Simulation summary

| Compound | Space group | Functional | Remark | Result |
|---|---|---|---|---|
| BiLa5Sb4 | No. 71 | r²SCAN+rVV10 | - | D(EF) with spin-orbit interaction 0.11 per eV per atom |
| TlPuCl6 | R-3 | r²SCAN+rVV10 | - | absolute local spin moment on Pu including SOC 2.98 μB; net spin magnetic moment including spin–orbit interaction 2.86 μB per formula unit |
| AlHf6In2 | No. 189 | r2SCAN | - | electric field gradient Vzz at In 18.8 ×10²¹ V/m²; In quadrupolar asymmetry parameter ηQ 0.00; magnitude of e²qQ/h at the In site 351 MHz; max. NQR freq. (In) 58.4 MHz; electric field gradient Vzz at Al 1.63 ×10²¹ V/m²; Al quadrupolar asymmetry parameter ηQ 0.00 |
| Ga2Mg3Zn | No. 72 | r2SCAN | - | resistivity–mean free path product along the worst axis 21.7 ×10⁻¹⁶ Ω m² |
| C13H13NO6 | No. 2 | r²SCAN+rVV10 shifted to the HSE06 gap | - | index of refraction at 589 nm along a principal axis tilted 40° from b 1.56; principal refractive index at 589 nm (39° from a) 1.86; index of refraction at 589 nm along a principal axis tilted 50° from b 2.28 |
| MgAu6Zn2 | P-3m1 | r2SCAN | elastically unstable | single-crystal elastic constant C11 172 GPa; single-crystal elastic constant C12 115 GPa; single-crystal elastic constant C13 102 GPa; single-crystal elastic constant C33 178 GPa; single-crystal elastic constant C44 13.1 GPa; single-crystal elastic constant C14 -23.7 GPa |
| Al19Co6 | No. 12 | r2SCAN | - | single-crystal elastic constant C46 -7.3 GPa |
| In3Se | No. 65 | r²SCAN+rVV10 | - | intraband plasma frequency 5.57 eV; Fermi-surface rms average of vF 9.27 ×10⁵ m/s; bulk resistivity × electron mean free path 15.4 ×10⁻¹⁶ Ω m²; lowest plasma frequency ωp 5.27 eV; maximum plasma frequency 5.96 eV; figure of merit ρλ along the optimal transport axis 13.2 ×10⁻¹⁶ Ω m² |
| Ga2ScTi | No. 123 | r2SCAN | - | formation enthalpy -0.56 eV/atom |
| Fe7O12Si2 | No. 15 | r²SCAN+U | - | magnetic moment per atom 0.95 μB per atom |
| BaLi2Nb2O7 | No. 12 | r2SCAN | - | mean Bader effective charge QB of Li 0.91 e; mean Bader effective charge QB of Ba 1.58 e; mean Bader effective charge QB of Nb 2.85 e; mean Bader effective charge QB of O -1.30 e |
| Ag4Ca3Mg7 | No. 12 | r2SCAN | - | single-crystal elastic constant C44 28.6 GPa; single-crystal elastic constant C55 12.5 GPa; single-crystal elastic constant C66 25.1 GPa; single-crystal elastic constant C15 -6.4 GPa; single-crystal elastic constant C25 1.4 GPa; single-crystal elastic constant C35 2.2 GPa |
| Sr3Pt2Sn3 | Cmcm | r2SCAN | - | single-crystal elastic constant C11 105 GPa; single-crystal elastic constant C12 43.7 GPa; single-crystal elastic constant C13 46.6 GPa; single-crystal elastic constant C22 66.9 GPa; single-crystal elastic constant C23 35.2 GPa; single-crystal elastic constant C33 85.6 GPa |
| Br4PbRb2 | No. 55 | HSE06 | - | calculated lowest direct bandgap 4.11 eV; calculated energy gap including spin-orbit interaction 3.15 eV; calculated minimum direct band gap with spin-orbit coupling 3.49 eV |
| CoIrNiV | No. 47 | r2SCAN | - | formation enthalpy -0.30 eV/atom |
| Ag2C2O6Zn | No. 148 | r2SCAN | - | E_hull 35 meV atom⁻¹; atomisation energy per atom 4.73 eV/atom; density ρ 5.46 g/cm³ |
| Ni2Sc5Y | No. 63 | r2SCAN | - | formation enthalpy -0.16 eV/atom |
| Ba3Rh2Ga9 | Immm | r2SCAN | - | shortest Rh–Ga bond length 2.48 Å; nearest-neighbour spacing d(Ga–Ga) 2.68 Å; shortest Ba–Ga bond length 3.33 Å |
| Sr2NiIr3Ge4 | P-4m2 | r2SCAN | - | normalized volume derivative of the magnetic moment, (V/M)(dM/dV) 2.45; bulk modulus under hydrostatic loading 125 GPa |
| Hf2Rh5Pt | Pbam | r2SCAN | - | average Bader volume of Hf 11.6 Å3; average Bader volume of Rh 16.0 Å3; average Bader volume of Pt 18.2 Å3 |
| NbNi4Ru | No. 216 | r2SCAN | - | ε1 at 633 nm -1.8; imaginary relative permittivity (2nk) at 633 nm 33 |
| Br9CsHf2 | No. 13 | HSE06 | - | calculated lowest direct bandgap 4.24 eV; calculated energy gap including spin-orbit interaction 4.03 eV; calculated minimum direct band gap with spin-orbit coupling 4.10 eV |
| BIrRh2Sc | No. 123 | r2SCAN | - | lightness (L*) 79; redness (a*) 0.00; CIELAB b* -2; chroma (C*ab) 2 |
| PuRu2SiC | Cmcm | r2SCAN | - | electric field gradient Vzz at Ru -6.24 ×10²¹ V/m²; Ru quadrupolar asymmetry parameter ηQ 0.42; magnitude of e²qQ/h at the Ru site 69.4 MHz; max. NQR freq. (Ru) 20.2 MHz; electric field gradient Vzz at Si 1.61 ×10²¹ V/m²; Si quadrupolar asymmetry parameter ηQ 0.09 |